crystal; system; theory; remark; result
rutile TiO2; (110) film at -2% biaxial strain, space group Imma, the ideal rutile cell's axes a ≤ b; PBEsol on r2SCAN+rVV10 geometries; not checked against measurements; "average a-axis dynamical effective charge of titanium 6.08 e; ⟨Z*bb⟩ of Ti 6.08 e; mean Born effective charge Z*cc of Ti 7.45 e; average a-axis dynamical effective charge of oxygen -3.04 e; ⟨Z*bb⟩ of O -3.04 e; mean Born effective charge Z*cc of O -3.73 e"
rutile TiO2 supercell (16 formula units) with 1 Te substituting for Ti; stress-free, space group Fmm2, the ideal rutile cell's axes a ≤ b; PBEsol on r2SCAN+rVV10 geometries; "not checked against measurements; its symmetry isn't settled"; "average a-axis dynamical effective charge of titanium 6.29 e; ⟨Z*bb⟩ of Ti 6.29 e; mean Born effective charge Z*cc of Ti 7.61 e; average a-axis dynamical effective charge of tellurium 6.22 e; ⟨Z*bb⟩ of Te 6.22 e; mean Born effective charge Z*cc of Te 7.77 e"
(001)-oriented SrTiO3/LaAlO3 perovskite superlattice; 1/1 periodicity in cation planes, stress-free P4bm structure, pseudocubic frame with a ≤ b; PBEsol on r2SCAN+rVV10 geometries; not checked against measurements; "average a-axis dynamical effective charge of titanium 6.83 e; ⟨Z*bb⟩ of Ti 6.83 e; mean Born effective charge Z*cc of Ti 5.25 e; average a-axis dynamical effective charge of aluminum 2.96 e; ⟨Z*bb⟩ of Al 2.96 e; mean Born effective charge Z*cc of Al 3.86 e"
perovskite SrTiO3 with 1 Ti replaced by Hf in a supercell of 4 formula units; coherent epitaxial (110) film on SrRuO3 substrate, space group P1, axes apc ≤ bpc; PBEsol on r2SCAN+rVV10 geometries; "not checked against measurements; for one orientation of the dopants"; "average a-axis dynamical effective charge of titanium 6.60 e; ⟨Z*bb⟩ of Ti 6.64 e; mean Born effective charge Z*cc of Ti 6.71 e; average a-axis dynamical effective charge of oxygen -3.03 e; ⟨Z*bb⟩ of O -3.04 e; mean Born effective charge Z*cc of O -3.08 e"
rutile TiO2 supercell (8 formula units) with 1 Si substituting for Ti; 0% biaxially strained (001) layer, C2/m symmetry, axes in the ideal rutile setting, a ≤ b; PBEsol on r2SCAN+rVV10 geometries; not checked against measurements; "average a-axis dynamical effective charge of titanium 5.90 e; ⟨Z*bb⟩ of Ti 5.90 e; mean Born effective charge Z*cc of Ti 7.21 e; average a-axis dynamical effective charge of silicon 4.70 e; ⟨Z*bb⟩ of Si 4.70 e; mean Born effective charge Z*cc of Si 5.33 e"
a (100) superlattice of rutile TiO2 and SnO2; 2 and 2 cation planes in turn, stress-free, space group Pc, the ideal rutile cell's axes; PBEsol on r2SCAN+rVV10 geometries; not checked against measurements; "average a-axis dynamical effective charge of titanium 4.77 e; ⟨Z*bb⟩ of Ti 5.74 e; mean Born effective charge Z*cc of Ti 6.81 e; average a-axis dynamical effective charge of tin 5.08 e; ⟨Z*bb⟩ of Sn 4.50 e; mean Born effective charge Z*cc of Sn 4.40 e"
rutile TiO2 with 2 La for Ti and 2 interstitial H in 8 formula units; lowest arrangement found, stress-free, space group P-1, the ideal rutile cell's axes a ≤ b; PBEsol on r2SCAN+rVV10 geometries; "not checked against measurements; the rutile cell is probably only metastable; the rutile cell is partly reconstructed"; "average a-axis dynamical effective charge of titanium 4.98 e; ⟨Z*bb⟩ of Ti 5.30 e; mean Born effective charge Z*cc of Ti 6.24 e; average a-axis dynamical effective charge of lanthanum 4.39 e; ⟨Z*bb⟩ of La 4.53 e; mean Born effective charge Z*cc of La 4.43 e"
(Mg, La) co-substituted perovskite SrTiO3 (1 Mg on Ti sites and 2 La on Sr sites per 4 formula units); most favorable arrangement found, cell and ions relaxed, space group P1, referred to pseudo-cubic axes a ≤ b ≤ c; PBEsol on r2SCAN+rVV10 geometries; not checked against measurements; "average a-axis dynamical effective charge of titanium 5.97 e; ⟨Z*bb⟩ of Ti 5.95 e; mean Born effective charge Z*cc of Ti 6.12 e; average a-axis dynamical effective charge of magnesium 2.50 e; ⟨Z*bb⟩ of Mg 2.62 e; mean Born effective charge Z*cc of Mg 2.48 e"